Computed values

1. Sn2TiZrS8, two-dimensional structure, +1.5% in-plane biaxial strain: HSE06 E_vac − E_CBM 6.16 eV
2. WMoTe4, sheet, +1% biaxial strain in its plane: RPBE E_vac − E_CBM 3.63 eV
3. BiSbSeTe2, sheet, +2% biaxial strain in its plane: HSEsol (remark: doubtful) E_vac − E_CBM 4.96 eV
4. VAsBr, two-dimensional structure: MS2 (remark: doubtful) E_vac − E_CBM 3.85 eV
5. ScSbSeTe2, two-dimensional structure: HSE06 (remark: doubtful) E_vac − E_CBM 4.48 eV
6. GeSnS2Se2, two-dimensional structure, keeping the ZrSnS2Se2 lattice: PBE E_vac − E_CBM 5.74 eV
7. CdH2O2, sheet: PBEsol E_vac − E_CBM 2.13 eV
8. Bi2InSbS6, sheet: PBE0@PBE (remark: doubtful) E_vac − E_CBM 4.63 eV